Relaxed structures from a DFT study of Te on Ge's site at the Lomer edge dislocation in Ge (Fd-3m)

They can include metastable forms and reference structures, such as a clean host or a free molecule. Learned potentials proposed many of the starting structures, and made any amorphous part.

The defect in the dipole's cell (Ge559Te, charge +1, net moment 1 μB), relaxed in r2SCAN:
560
Lattice="19.962 -20.1924 -2.0262 19.9653 20.1924 1.9898 0 0 16.0607" pbc="T T T"
Ge 20.062 -18.029 -0.014
Ge 22.163 -16.587 -0.019
Ge 18.192 -16.533 -0.01
Ge 20.486 -12.27 -0.017
Ge 24.495 -12.272 -0.023
Ge 16.582 -12.214 -0.013
Ge 12.655 -12.092 -0.012
Ge 26.564 -10.851 -0.024
Ge 10.644 -10.767 -0.01
Ge 14.657 -10.768 -0.013
Ge 18.553 -10.796 -0.015
Ge 22.494 -10.821 -0.021
Ge 8.65 -6.777 -0.008
Ge 12.638 -6.776 -0.011
Ge 16.508 -6.614 -0.013
Ge 20.374 -6.497 -0.018
Ge 24.396 -6.463 -0.019
Ge 28.502 -6.334 -0.029
Ge 32.713 -6.332 -0.032
Ge 10.644 -5.476 -0.01
Ge 6.789 -5.267 -0.008
Ge 14.5 -5.267 -0.012
Ge 18.339 -5.058 -0.017
Ge 22.307 -5.034 -0.019
Ge 26.351 -4.954 -0.016
Ge 34.864 -4.952 -0.024
Ge 9.401 -1.312 -0.009
Ge 11.889 -1.312 -0.01
Ge 5.65 -0.82 -0.003
Ge 15.639 -0.819 -0.014
Ge 1.63 -0.742 0.001
Ge 19.66 -0.742 -0.015
Ge 23.686 -0.686 -0.013
Ge 37.533 -0.684 -0.027
Ge 27.742 -0.506 0.011
Ge 33.479 -0.505 0.002
Ge 30.605 -4.892 0.113
Ge 19.697 -19.44 1.991
Ge 22.337 -15.154 1.989
Ge 18.363 -15.122 1.997
Ge 20.399 -13.692 1.992
Ge 24.426 -13.737 1.985
Ge 16.515 -13.585 1.994
Ge 10.644 -9.432 1.998
Ge 14.656 -9.43 1.995
Ge 18.549 -9.403 1.993
Ge 22.487 -9.371 1.988
Ge 26.555 -9.348 1.984
Ge 30.608 -9.331 1.977
Ge 8.634 -8.106 2
Ge 12.654 -8.106 1.996
Ge 16.579 -7.983 1.994
Ge 20.475 -7.923 1.991
Ge 24.485 -7.923 1.989
Ge 28.57 -7.833 1.992
Ge 10.645 -4.175 1.998
Ge 6.876 -3.907 2
Ge 14.415 -3.907 1.996
Ge 18.157 -3.641 1.991
Ge 22.131 -3.6 1.989
Ge 26.236 -3.492 1.99
Ge 34.982 -3.492 1.983
Ge 30.609 -3.197 1.995
Ge 8.874 -2.598 1.998
Ge 12.415 -2.6 1.998
Ge 5.202 -2.218 2.003
Ge 16.087 -2.217 1.993
Ge 20.029 -2.151 1.991
Ge 24.041 -2.106 1.99
Ge 37.176 -2.105 1.975
Ge 28.196 -1.961 1.982
Ge 33.021 -1.96 1.974
Ge 8.28 1.973 2.002
Ge 13.011 1.973 1.995
Ge 4.116 2.116 2.007
Ge 17.175 2.117 1.992
Ge 21.192 2.163 1.991
Ge 25.127 2.243 2.002
Ge 36.092 2.245 1.992
Ge 28.837 2.59 1.974
Ge 32.381 2.589 1.974
Ge 10.644 3.243 1.999
Ge 6.31 3.5 2.002
Ge 14.979 3.5 1.996
Ge 19.089 3.606 1.992
Ge 23.061 3.659 1.994
Ge 26.833 3.899 1.98
Ge 34.384 3.9 1.977
Ge 30.609 4.166 1.976
Ge 8.618 7.828 2
Ge 12.673 7.828 1.997
Ge 16.758 7.921 1.995
Ge 20.768 7.923 1.989
Ge 24.671 7.978 1.984
Ge 28.598 8.099 1.982
Ge 10.645 9.334 2.001
Ge 14.688 9.342 1.998
Ge 18.759 9.372 1.993
Ge 22.699 9.398 1.986
Ge 26.595 9.423 1.983
Ge 24.747 13.579 1.984
Ge 16.857 13.73 1.998
Ge 20.879 13.696 1.991
Ge 22.915 15.134 1.987
Ge 18.945 15.16 1.992
Ge 20.056 -18.032 3.997
Ge 22.159 -16.589 3.994
Ge 18.179 -16.546 3.998
Ge 20.488 -12.266 3.998
Ge 24.497 -12.27 3.992
Ge 16.58 -12.216 4.002
Ge 12.654 -12.094 4.004
Ge 10.644 -10.768 4.005
Ge 14.656 -10.769 4.002
Ge 18.552 -10.797 4
Ge 22.495 -10.819 3.995
Ge 26.565 -10.847 3.992
Ge 8.649 -6.776 4.007
Ge 12.639 -6.775 4.004
Ge 16.511 -6.612 4.002
Ge 20.382 -6.494 3.996
Ge 24.413 -6.453 3.993
Ge 28.549 -6.299 3.989
Ge 32.668 -6.299 3.987
Ge 10.643 -5.475 4.005
Ge 6.787 -5.267 4.008
Ge 14.502 -5.267 4.003
Ge 18.344 -5.058 3.998
Ge 22.32 -5.035 3.995
Ge 26.384 -4.957 3.993
Ge 34.831 -4.957 3.986
Ge 30.608 -4.771 3.988
Ge 9.4 -1.312 4.006
Ge 11.89 -1.312 4.005
Ge 5.644 -0.821 4.012
Ge 15.645 -0.82 4
Ge 1.617 -0.744 4.014
Ge 19.672 -0.744 3.998
Ge 23.71 -0.689 3.998
Ge 37.508 -0.688 3.983
Ge 27.815 -0.547 3.995
Ge 33.403 -0.546 3.987
Ge 7.87 0.557 4.009
Ge 13.419 0.558 4.002
Ge 3.771 0.697 4.013
Ge 17.518 0.699 3.998
Ge 21.555 0.752 3.996
Ge 25.583 0.829 3.994
Ge 35.635 0.83 3.983
Ge 29.362 1.308 3.987
Ge 31.856 1.308 3.986
Ge 10.646 4.779 4.006
Ge 6.438 4.961 4.01
Ge 14.853 4.961 4.003
Ge 18.917 5.039 3.999
Ge 22.89 5.07 4
Ge 26.749 5.262 3.988
Ge 34.468 5.262 3.984
Ge 30.61 5.467 3.985
Ge 8.594 6.311 4.008
Ge 12.695 6.311 4.006
Ge 16.826 6.456 4.002
Ge 20.854 6.501 4
Ge 24.738 6.608 3.991
Ge 28.613 6.768 3.988
Ge 32.604 6.769 3.985
Ge 14.698 10.845 4.006
Ge 18.766 10.821 4.001
Ge 22.704 10.791 3.994
Ge 26.598 10.762 3.991
Ge 24.675 12.21 3.992
Ge 16.768 12.27 4.005
Ge 20.777 12.27 3.998
Ge 12.682 12.361 4.015
Ge 19.123 16.593 4
Ge 23.097 16.551 3.996
Ge 21.224 18.041 3.996
Ge 19.697 -19.44 6.004
Ge 22.337 -15.154 6.001
Ge 18.362 -15.123 6
Ge 20.398 -13.694 6.001
Ge 24.426 -13.737 5.998
Ge 16.514 -13.586 6.009
Ge 10.644 -9.432 6.013
Ge 14.657 -9.429 6.009
Ge 18.552 -9.402 6.007
Ge 22.492 -9.368 6.001
Ge 26.564 -9.34 5.997
Ge 30.608 -9.327 5.995
Ge 8.633 -8.106 6.015
Ge 12.654 -8.105 6.011
Ge 16.58 -7.983 6.009
Ge 20.479 -7.921 6.004
Ge 24.492 -7.919 5.999
Ge 28.579 -7.822 5.996
Ge 10.645 -4.175 6.013
Ge 6.874 -3.906 6.015
Ge 14.416 -3.906 6.011
Ge 18.161 -3.641 6.005
Ge 22.14 -3.599 6.002
Ge 26.253 -3.492 5.998
Ge 34.964 -3.491 5.991
Ge 30.609 -3.224 5.994
Ge 8.874 -2.598 6.013
Ge 12.416 -2.6 6.012
Ge 5.199 -2.219 6.018
Ge 16.09 -2.218 6.007
Ge 20.035 -2.153 6.005
Ge 24.054 -2.11 6.002
Ge 37.162 -2.109 5.987
Ge 28.223 -1.968 5.998
Ge 32.993 -1.968 5.991
Ge 8.279 1.973 6.017
Ge 13.012 1.973 6.01
Ge 4.113 2.115 6.021
Ge 17.178 2.116 6.006
Ge 21.198 2.16 6.002
Ge 25.147 2.226 6
Ge 36.07 2.227 5.99
Ge 28.835 2.596 5.995
Ge 32.382 2.595 5.995
Ge 10.644 3.243 6.013
Ge 6.308 3.499 6.017
Ge 14.98 3.499 6.01
Ge 19.093 3.604 6.006
Ge 23.073 3.647 6.002
Ge 26.833 3.903 5.996
Ge 34.383 3.903 5.993
Ge 30.609 4.169 5.995
Ge 8.62 7.832 6.014
Ge 12.672 7.832 6.012
Ge 16.757 7.922 6.01
Ge 20.766 7.927 6.004
Ge 24.673 7.977 5.999
Ge 28.599 8.097 5.997
Ge 10.645 9.341 6.014
Ge 14.687 9.345 6.013
Ge 18.757 9.374 6.008
Ge 22.701 9.397 6.001
Ge 26.597 9.422 5.999
Ge 24.743 13.581 5.999
Ge 16.842 13.74 6.01
Ge 20.871 13.699 6.005
Ge 22.908 15.134 6.002
Ge 18.932 15.159 6.006
Ge 20.061 -18.029 8.008
Ge 22.163 -16.587 8.008
Ge 18.191 -16.533 8.006
Ge 20.486 -12.27 8.01
Ge 24.496 -12.271 8.005
Ge 16.582 -12.215 8.016
Ge 12.655 -12.093 8.018
Ge 10.643 -10.768 8.02
Ge 14.657 -10.769 8.016
Ge 18.553 -10.797 8.014
Ge 22.493 -10.822 8.006
Ge 26.564 -10.848 8.002
Ge 8.649 -6.776 8.022
Ge 12.639 -6.775 8.018
Ge 16.511 -6.612 8.016
Ge 20.382 -6.494 8.01
Ge 24.413 -6.453 8.005
Ge 28.549 -6.299 8.002
Ge 32.668 -6.299 8
Ge 10.643 -5.476 8.02
Ge 6.787 -5.267 8.022
Ge 14.502 -5.267 8.018
Ge 18.344 -5.058 8.013
Ge 22.32 -5.035 8.009
Ge 26.384 -4.957 8.003
Ge 34.831 -4.956 7.996
Ge 30.608 -4.771 8
Ge 9.4 -1.312 8.02
Ge 11.89 -1.312 8.02
Ge 5.644 -0.821 8.026
Ge 15.645 -0.82 8.014
Ge 1.617 -0.744 8.027
Ge 19.672 -0.744 8.011
Ge 23.71 -0.689 8.007
Ge 37.508 -0.688 7.992
Ge 27.815 -0.547 8.002
Ge 33.403 -0.547 7.996
Ge 7.87 0.557 8.024
Ge 13.418 0.557 8.016
Ge 3.771 0.697 8.027
Ge 17.518 0.698 8.012
Ge 21.555 0.752 8.009
Ge 25.583 0.829 8.006
Ge 35.635 0.83 7.995
Ge 29.361 1.308 8.004
Ge 31.855 1.307 8.003
Ge 10.645 4.779 8.02
Ge 6.439 4.962 8.024
Ge 14.852 4.962 8.017
Ge 18.917 5.039 8.012
Ge 22.89 5.069 8.004
Ge 26.75 5.261 8.006
Ge 34.468 5.261 8.002
Ge 30.609 5.467 8.005
Ge 8.595 6.313 8.022
Ge 12.694 6.313 8.019
Ge 16.826 6.455 8.016
Ge 20.855 6.5 8.009
Ge 24.738 6.606 8.007
Ge 28.613 6.768 8.005
Ge 32.604 6.768 8.001
Ge 18.762 10.825 8.015
Ge 22.702 10.792 8.008
Ge 26.597 10.762 8.006
Ge 14.69 10.853 8.018
Ge 24.673 12.21 8.006
Ge 16.761 12.274 8.017
Ge 20.774 12.272 8.011
Ge 12.674 12.37 8.019
Ge 19.114 16.594 8.014
Ge 23.093 16.551 8.01
Ge 21.218 18.039 8.011
Ge 19.713 -19.435 10.017
Ge 22.337 -15.154 10.016
Ge 18.362 -15.125 10.019
Ge 20.398 -13.694 10.018
Ge 24.426 -13.737 10.013
Ge 16.516 -13.585 10.024
Ge 10.644 -9.432 10.028
Ge 14.656 -9.43 10.024
Ge 18.55 -9.403 10.021
Ge 22.487 -9.373 10.013
Ge 26.555 -9.348 10.009
Ge 30.608 -9.331 10.012
Ge 8.633 -8.107 10.029
Ge 12.654 -8.106 10.026
Ge 16.579 -7.983 10.023
Ge 20.476 -7.923 10.017
Ge 24.484 -7.924 10.009
Ge 28.57 -7.833 9.999
Ge 10.645 -4.175 10.028
Ge 6.876 -3.906 10.029
Ge 14.415 -3.907 10.025
Ge 18.157 -3.642 10.019
Ge 22.131 -3.601 10.015
Ge 26.235 -3.491 10.006
Ge 34.982 -3.491 10
Ge 30.608 -3.197 9.992
Ge 8.874 -2.598 10.028
Ge 12.415 -2.6 10.027
Ge 5.202 -2.218 10.033
Ge 16.087 -2.217 10.022
Ge 20.029 -2.151 10.019
Ge 24.04 -2.106 10.014
Ge 37.175 -2.105 9.999
Ge 28.195 -1.96 10.015
Ge 33.02 -1.961 10.009
Ge 8.28 1.973 10.03
Ge 13.011 1.973 10.024
Ge 4.116 2.116 10.034
Ge 17.174 2.117 10.019
Ge 21.192 2.162 10.014
Ge 25.126 2.243 9.998
Ge 36.091 2.244 9.988
Ge 28.837 2.589 10.017
Ge 32.381 2.588 10.016
Ge 10.644 3.243 10.027
Ge 6.31 3.5 10.03
Ge 14.979 3.5 10.024
Ge 19.09 3.605 10.02
Ge 23.061 3.659 10.01
Ge 26.834 3.899 10.013
Ge 34.383 3.899 10.01
Ge 30.609 4.165 10.014
Ge 8.619 7.832 10.029
Ge 12.672 7.832 10.027
Ge 16.757 7.922 10.022
Ge 20.768 7.923 10.017
Ge 24.671 7.978 10.013
Ge 28.598 8.099 10.011
Ge 10.645 9.341 10.027
Ge 14.687 9.345 10.023
Ge 18.758 9.371 10.02
Ge 22.699 9.398 10.015
Ge 26.595 9.423 10.013
Ge 24.743 13.581 10.014
Ge 16.842 13.74 10.023
Ge 20.871 13.699 10.019
Ge 22.908 15.134 10.017
Ge 18.932 15.159 10.02
Ge 30.605 -4.891 11.877
Ge 20.061 -18.03 12.027
Ge 22.163 -16.587 12.024
Ge 18.188 -16.537 12.028
Ge 20.487 -12.27 12.027
Ge 24.495 -12.272 12.021
Ge 16.582 -12.215 12.032
Ge 12.656 -12.092 12.034
Ge 26.564 -10.851 12.017
Ge 10.644 -10.768 12.035
Ge 14.658 -10.768 12.032
Ge 18.554 -10.796 12.03
Ge 22.494 -10.821 12.023
Ge 8.65 -6.777 12.037
Ge 12.638 -6.776 12.033
Ge 16.508 -6.614 12.031
Ge 20.374 -6.497 12.024
Ge 24.396 -6.464 12.017
Ge 28.502 -6.334 12.02
Ge 32.712 -6.332 12.019
Ge 10.643 -5.476 12.035
Ge 6.789 -5.267 12.037
Ge 14.5 -5.267 12.033
Ge 18.338 -5.058 12.028
Ge 22.307 -5.034 12.023
Ge 26.35 -4.954 12.012
Ge 34.864 -4.952 12.006
Ge 9.401 -1.312 12.035
Ge 11.889 -1.313 12.035
Ge 5.65 -0.82 12.04
Ge 15.639 -0.82 12.029
Ge 1.63 -0.742 12.041
Ge 19.659 -0.742 12.025
Ge 23.685 -0.686 12.017
Ge 37.533 -0.683 12.002
Ge 27.74 -0.507 11.987
Ge 33.478 -0.506 11.98
Ge 7.873 0.558 12.038
Ge 13.416 0.558 12.031
Ge 3.778 0.699 12.042
Ge 17.511 0.7 12.027
Ge 21.54 0.756 12.023
Ge 25.536 0.859 12.006
Ge 35.681 0.86 11.995
Ge 29.357 1.295 12.028
Ge 31.862 1.295 12.027
Ge 10.645 4.779 12.035
Ge 6.438 4.961 12.039
Ge 14.853 4.961 12.031
Ge 18.916 5.039 12.027
Ge 22.891 5.067 12.022
Ge 26.747 5.263 12.019
Ge 34.471 5.263 12.015
Ge 30.61 5.472 12.018
Ge 8.594 6.311 12.036
Ge 12.695 6.311 12.033
Ge 16.825 6.455 12.03
Ge 20.855 6.499 12.026
Ge 24.736 6.608 12.021
Ge 28.612 6.769 12.019
Ge 32.606 6.77 12.016
Ge 14.698 10.845 12.031
Ge 18.767 10.82 12.027
Ge 22.704 10.791 12.022
Ge 26.597 10.762 12.02
Ge 24.675 12.21 12.021
Ge 16.768 12.269 12.027
Ge 20.776 12.27 12.025
Ge 12.682 12.361 12.024
Ge 19.123 16.593 12.027
Ge 23.097 16.551 12.025
Ge 21.224 18.041 12.025
Ge 19.713 -19.435 14.038
Ge 22.337 -15.154 14.033
Ge 18.362 -15.125 14.038
Ge 20.398 -13.694 14.034
Ge 24.426 -13.737 14.029
Ge 16.516 -13.584 14.04
Ge 10.644 -9.432 14.043
Ge 14.657 -9.429 14.04
Ge 18.55 -9.403 14.038
Ge 22.487 -9.372 14.031
Ge 26.552 -9.351 14.027
Ge 30.608 -9.343 14.025
Ge 8.633 -8.106 14.045
Ge 12.654 -8.105 14.041
Ge 16.579 -7.982 14.039
Ge 20.476 -7.921 14.034
Ge 24.485 -7.922 14.029
Ge 28.572 -7.848 14.025
Ge 10.645 -4.176 14.043
Ge 6.882 -3.908 14.045
Ge 14.408 -3.908 14.041
Ge 18.136 -3.643 14.035
Ge 22.076 -3.606 14.032
Ge 26.086 -3.523 14.029
Ge 35.13 -3.518 14.021
Te 30.597 -3.158 14.027
Ge 8.877 -2.598 14.043
Ge 12.412 -2.6 14.043
Ge 5.214 -2.217 14.049
Ge 16.075 -2.216 14.038
Ge 19.998 -2.149 14.035
Ge 23.96 -2.101 14.033
Ge 37.258 -2.099 14.017
Ge 27.872 -1.871 14.029
Ge 33.344 -1.868 14.022
Ge 8.28 1.973 14.047
Ge 13.011 1.973 14.04
Ge 17.175 2.117 14.036
Ge 21.193 2.162 14.033
Ge 25.133 2.237 14.031
Ge 36.086 2.239 14.02
Ge 28.836 2.598 14.026
Ge 32.383 2.597 14.025
Ge 10.644 3.243 14.043
Ge 6.31 3.499 14.046
Ge 14.979 3.5 14.04
Ge 19.089 3.606 14.036
Ge 23.064 3.655 14.032
Ge 26.83 3.902 14.027
Ge 34.387 3.903 14.024
Ge 30.609 4.171 14.025
Ge 8.618 7.828 14.044
Ge 12.673 7.828 14.041
Ge 16.758 7.921 14.038
Ge 20.768 7.923 14.034
Ge 24.671 7.978 14.029
Ge 28.598 8.099 14.027
Ge 10.645 9.333 14.04
Ge 14.688 9.342 14.039
Ge 18.758 9.371 14.036
Ge 22.699 9.398 14.03
Ge 26.595 9.423 14.028
Ge 24.746 13.579 14.028
Ge 16.857 13.73 14.035
Ge 20.879 13.696 14.033
Ge 22.914 15.134 14.032
Ge 18.945 15.16 14.034
Ge 4.116 2.116 14.051
Ge 13.416 0.558 16.048
Ge 17.511 0.701 16.045
Ge 21.54 0.756 16.043
Ge 35.682 0.861 16.045
Ge 29.357 1.296 16.024
Ge 31.863 1.296 16.023
Ge 14.853 4.961 16.048
Ge 18.917 5.039 16.044
Ge 22.892 5.067 16.042
Ge 26.747 5.263 16.035
Ge 34.471 5.263 16.032
Ge 30.61 5.472 16.033
Ge 12.695 6.311 16.05
Ge 16.826 6.455 16.047
Ge 20.855 6.499 16.042
Ge 24.736 6.608 16.037
Ge 28.612 6.769 16.034
Ge 32.606 6.77 16.031
Ge 14.702 10.842 16.049
Ge 18.767 10.821 16.045
Ge 22.703 10.792 16.038
Ge 26.597 10.762 16.036
Ge 24.674 12.211 16.037
Ge 12.68 12.346 16.05
Ge 16.767 12.271 16.047
Ge 20.776 12.272 16.041
Ge 23.118 16.549 16.041
Ge 19.178 16.587 16.044
Ge 21.256 18.044 16.041
Ge 7.873 0.558 16.055
Ge 3.778 0.699 16.06
Ge 25.538 0.858 16.055
Ge 10.646 4.778 16.051
Ge 6.438 4.961 16.055
Ge 8.594 6.311 16.053
